Simulation summary

rev-vdW-DF2 gives WF6 adsorbed on bare Rh(111) (coverage 1.01 per nm², intact) a shortest bond from adsorbate W to surface Rh of 2.38 Å.